First-principles data

Calculations on gaseous TiCpCl2 (name: dichloro(cyclopentadienyl)titanium) with binary-encounter-Bethe (BEB) theory on G0W0 levels//ωB97X-D3(BJ) (remark: not checked against measurements) yield a maximum total ionisation cross section by electron impact of 22.1 Å² and an incident electron energy at maximum ionization cross section of 72 eV.
Calculations on interstitial O in non-crystalline InGaZnO$_4$ (at a site where it rests at charge 0 as a peroxide ion, with O bonded to In at 2.22 Å, and O bonded to Ga at 1.92 Å, Ga at 2.08 Å, In at 2.39 Å) with r²SCAN (remark: a learned potential made the glass; not checked against measurements, and a related check on crystals missed; a single hole may be bound too weakly; one site in one model; a lower form exists; includes a lasting rearrangement of the glass) yield a (-/2-) charge transition level below the CBM of 0.99 eV and a (-/2-) charge transition level above the VBM of 0.55 eV.
Calculations on a Ga atom (bonded to 5 O; 3.72 Å from the defect) at interstitial H (charge -1; as a hydroxyl; nearest metals Ga at 2.2 Å, Ga at 2.4 Å, In at 2.7 Å, In at 3.0 Å and Ga at 3.2 Å) in amorphous ternary oxide containing indium and gallium in a mole ratio of 1 to 5 with r²SCAN (remark: not checked against measurements; a learned potential made the glass; metals trap two of the electrons, and in HSE06 such forms are almost never as stable as charge +1; includes a lasting rearrangement of the glass; without the cell's charged background, about 0.2 eV higher per unit of positive charge; with the core hole its sign may differ) yield an initial-state ΔBE(Ga 1s) vs. the Ga mean in the defect-free film of 0.32 eV and an initial-state contribution to the Ga 1s binding energy shift, referenced to the same atom with no defect present of 0.08 eV.
With harmonic transition-state theory on optB88-vdW//rev-vdW-DF2, we obtain for the reaction CH3CH2I* → CH2CH2I* + H* on Ru(0001) precovered with 2.9 PF3 per nm² (1.02 nm² cell) (remark: the same calculation in rev-vdW-DF2 missed its lab check on clean surfaces' barriers; an adsorbed state may be short-lived) a base-10 logarithm of the per-site reverse rate constant in s⁻¹ at 300 °C and unit coverages of 4.9.
With r²SCAN, we obtain for Pca2_1 HfO$_2$:(La,Si) with 12.5% La and 6.25% Si on the cation sublattice and 3.12% charge-compensating V_O on the O sublattice (stress-free, one quasi-random Hf26La4Si2O62 cell, single domain, axis 1 the long one and 3 along the polarization as counted from fluorite) (remark: not checked against measurements) an elastic constant C$_{11}$ of 285 GPa, an elastic constant C$_{22}$ of 342 GPa, an elastic constant C$_{33}$ of 328 GPa, an elastic constant C$_{23}$ of 128 GPa, an elastic constant C$_{13}$ of 93 GPa and an elastic constant C$_{12}$ of 131 GPa.
Calculations on the etch step (*Ge)2(*GeH)Si(OH) + HBr(g) → (*Ge)(*GeH)SiBr(OH) + *GeH (HBr breaking the Si-Ge back bond) on Si$_{0.5}$Ge$_{0.5}$(100) fully covered by OH–Si–Ge–H dimers, with the adsorbates on alternating sides of the row (at the Si that starts bonded to O at 1.66, Ge at 2.39, Ge at 2.39 and Ge at 2.46 Å, whose 2.39 Å bond breaks, 1.22 nm² cell) with r2SCAN+rVV10 (remark: one random arrangement of the alloy) yield a zero-point energy term ΔZPE in the reaction barrier from the adsorbed state of -0.01 eV, a ZPE correction to the transition-state energy relative to the separated reactants of 0.05 eV, a zero-point energy term in the adsorption energy of the pre-reaction complex of 0.06 eV and a ZPE correction to the reaction energy (separated reactants → product) of 0.06 eV.
With ωB97M-V//ωB97X-D3(BJ), we obtain for the gas-phase dissociative ionization e⁻ + Co(acac)(C4H6) → Co(acac)⁺ + 1,3-C4H6 + 2 e⁻ (acac: acetylacetonato, ligand: butadiene) (remark: not checked against measurements; spin-contaminated) a thermodynamic threshold (T = 0 K) of 8.50 eV.
Calculations on Ga on Al's site next to Si on Al's site in alpha-Al2O3 [R-3c] (charge +1, atom: Si with 6 O at 1.75 to 1.88 Å, part of the defect) with r²SCAN yield a net Bader charge on Si in the ground state of 3.23 e.